Computed values

formula  functional  remark  log10(k_f/s⁻¹) at 200 °C  log10(k_f/s⁻¹) at 300 °C  log10(k_f/s⁻¹) at 400 °C  log10 of the site-normalized backward rate constant in s⁻¹ at unit coverages, 300 °C
CH2* → CH* + H* step on the Si-terminated RhSi(011) slab (MnP prototype, axes b < a < c)  harmonic transition-state theory on rev-vdW-DF2  this method missed its lab check on barriers  0.3  2.5  4.1  8.2